When a neutral N interstitial in Ta-Mn-Ni compound TaMnNi₁₄ in P4/mmm (32-atom supercell, referenced to the pure elements) is calculated with DFT-PBEsol, the defect formation enthalpy ΔHf is 0.21 eV. We ran DFT-r2SCAN on a neutral Cu vacancy (site 2 of 3) in CaAg2Cu9 in C2/m (36-atom cell, from the pure elements) and found that its defect formation enthalpy ΔHf is 0.66 eV. When a neutral O interstitial in strontium calcium yttrium sulfide SrCaY₄S₈ in R3m (28-atom supercell, referenced to the pure elements) is calculated with OFR2 (remark: doubtful: it includes the strain energy of another functional's geometry), the defect formation enthalpy ΔHf is -1.21 eV. We ran DFT (LDA) on the neutral Se vacancy (site 4 of 6) in Ga₂In₂SSe₃ in P1 (32-atom supercell, referenced to the pure elements) (remark: doubtful: it includes the strain energy of another functional's geometry) and found that its defect formation enthalpy ΔHf is 2.43 eV. When a neutral Pd vacancy (4-fold site) in SrPd2GaSi in P4/nmm (40-atom cell, from the pure elements) is calculated with MS0 (remark: doubtful: it includes the strain energy of another functional's geometry), the defect formation enthalpy ΔHf is 2.17 eV. We ran DFT-PBEsol on the neutral O vacancy (site 1 of 4) in CrF₂O₈P₂V in P1̄ (28-atom supercell, referenced to the pure elements) and found that its defect formation enthalpy ΔHf is 3.29 eV. We ran OFR2 on the neutral Pt vacancy in Sr-Zr-Pt compound SrZr₂Pt₂ in I4/mmm (25-atom supercell, referenced to the pure elements) (remark: doubtful: it includes the strain energy of another functional's geometry) and found that its defect formation enthalpy ΔHf is 4.76 eV. When the neutral Pd vacancy in Sc-Pd-Ag-Ga compound ScPd₂AgGa₂ in P3̄m1 (36-atom supercell, referenced to the pure elements) is calculated with mBEEF (remark: doubtful: it includes the strain energy of another functional's geometry), the defect formation enthalpy ΔHf is 1.86 eV. We ran HSE06+D3(BJ) on a neutral Mo antisite on the Ti site in titanium molybdenum selenide TiMoSe₄ in Cm (36-atom supercell, referenced to the pure elements) (remark: doubtful: it includes the strain energy of another functional's geometry) and found that its defect formation enthalpy ΔHf is 1.05 eV. We ran TM on a neutral S antisite on the Sn site in lead tin sulfide PbSn₄S₅ in I4 (30-atom supercell, referenced to the pure elements) (remark: doubtful: it includes the strain energy of another functional's geometry) and found that its defect formation enthalpy ΔHf is 0.78 eV. We ran DFT (LDA) on the neutral Ir vacancy (4-fold site) in chromium iridium boride Cr₂Ir₃B₅ in Imm2 (50-atom supercell, referenced to the pure elements) (remark: doubtful: it includes the strain energy of another functional's geometry) and found that its defect formation enthalpy ΔHf is 4.00 eV. When the neutral vanadium vacancy in vanadium tantalum oxide VTaO₄ in I4̄m2 (30-atom supercell, referenced to the pure elements) is calculated with DFT-HSE06 (remark: doubtful: it includes the strain energy of another functional's geometry), the defect formation enthalpy ΔHf is 5.49 eV. When a neutral N interstitial in La-Co-Ni compound LaCoNi in P6̄m2 (24-atom supercell, referenced to the pure elements) is calculated with MACE-MPA-0 (machine-learned potential), the defect formation enthalpy ΔHf is -1.05 eV. When the neutral Bi vacancy in Hf-Zr-Ga-Bi compound Hf₃Zr₃GaBi₂ in P6̄2m (27-atom supercell, referenced to the pure elements) is calculated with DFT-r2SCAN, the defect formation enthalpy ΔHf is 4.05 eV. We ran SCAN on the neutral As vacancy in AsGa₂InN₂ in P3m1 (24-atom supercell, referenced to the pure elements) (remark: doubtful: it includes the strain energy of another functional's geometry) and found that its defect formation enthalpy ΔHf is 1.57 eV. We ran vdW-DF2 on the neutral Ni vacancy in Ba-Ni compound Ba₄Ni in Fdd2 (30-atom supercell, Ni-rich conditions) (remark: doubtful: it includes the strain energy of another functional's geometry) and found that its defect formation enthalpy ΔHf is 0.76 eV. When a neutral He interstitial in Mn-Fe-Ga compound Mn₂FeGa in P4/mmm (32-atom supercell, referenced to the pure elements) is calculated with SevenNet-l3i5 (machine-learned potential), the defect formation enthalpy ΔHf is 1.65 eV. When the neutral Au vacancy (site 5 of 7) in Au-Cu-In compound Au₁₂CuIn₃ in Amm2 (32-atom supercell, referenced to the pure elements) is calculated with DFT-HSE06 (remark: doubtful: it includes the strain energy of another functional's geometry), the defect formation enthalpy ΔHf is 0.34 eV. When the neutral Mo vacancy (3-fold site) in tantalum molybdenum aluminum carbide Ta₃Mo₃Al₂C₄ in P3̄m1 (48-atom supercell, referenced to the pure elements) is calculated with DFT-r2SCAN, the defect formation enthalpy ΔHf is 1.20 eV. We ran PET-MAD-S 1.6 (machine-learned potential) on the neutral Ba vacancy in BaGeMg₄Si₂ in P4/mmm (32-atom supercell, referenced to the pure elements) and found that its defect formation enthalpy ΔHf is 3.03 eV. We ran DFT (LDA) on a neutral As antisite on the Al site in calcium aluminum arsenide CaAl₂As₂ in R3̄m (65-atom supercell, referenced to the pure elements) (remark: doubtful: it includes the strain energy of another functional's geometry) and found that its defect formation enthalpy ΔHf is 1.74 eV. When a neutral Au antisite on the Sn site in gold tin antimonide AuSn₂Sb in R3̄m (28-atom supercell, referenced to the pure elements) is calculated with DFT-HSE06 (remark: doubtful: it includes the strain energy of another functional's geometry), the defect formation enthalpy ΔHf is 0.32 eV. When a neutral In antisite on the Ga site (site 2 of 2) in indium gallium phosphide InGa₂P₃ in C2 (36-atom supercell, referenced to the pure elements) is calculated with DFT-HSE06 (remark: doubtful: it includes the strain energy of another functional's geometry), the defect formation enthalpy ΔHf is 0.48 eV. When a neutral S vacancy in NiPS in Pca21 (24-atom cell, from the pure elements) is calculated with DFT-HSE06 (remark: doubtful: it includes the strain energy of another functional's geometry), the defect formation enthalpy ΔHf is 1.60 eV. We ran DFT-r2SCAN on a neutral P interstitial in tantalum(V) oxide in Cmmm (28-atom supercell, referenced to the pure elements) and found that its defect formation enthalpy ΔHf is 3.23 eV. We ran DFT-HSE06 on a neutral S-on-Br antisite in NaSO2Br in P21/m (30-atom cell, from the pure elements) (remark: doubtful: it includes the strain energy of another functional's geometry) and found that its defect formation enthalpy ΔHf is 1.71 eV. When the neutral N vacancy (next to 6 In) in scandium indium gallium nitride Sc₂In₂GaN₅ in R3̄m (30-atom supercell, referenced to the pure elements) is calculated with PET-OMat-S (machine-learned potential), the defect formation enthalpy ΔHf is 1.42 eV. We ran optB88-vdW on a neutral Co interstitial in Zr3CoPtNiAl3 in P3 (27-atom cell, from the pure elements) (remark: doubtful: it includes the strain energy of another functional's geometry) and found that its defect formation enthalpy ΔHf is 2.27 eV. When the neutral O vacancy (next to 1 Hf and 2 Sn) in GeHfO₈Sn₂ in P4̄m2 (24-atom supercell, referenced to the pure elements) is calculated with DFT-PBEsol, the defect formation enthalpy ΔHf is 4.08 eV. We ran DFT-r2SCAN on a neutral Te vacancy (site 6 of 6) in Hg5ZnTe6 in P3m1 (48-atom cell, from the pure elements) and found that its defect formation enthalpy ΔHf is 1.41 eV. When a neutral Hf vacancy in ScHfPtPd in F-43m (32-atom cell, from the pure elements) is calculated with SevenNet-0 (machine-learned potential), the defect formation enthalpy ΔHf is 0.93 eV. We ran DFT-PBEsol on the neutral N vacancy (site 4 of 4) in yttrium scandium gallium nitride YSc₄GaN₆ in P2/m (24-atom supercell, referenced to the pure elements) and found that its defect formation enthalpy ΔHf is 3.86 eV.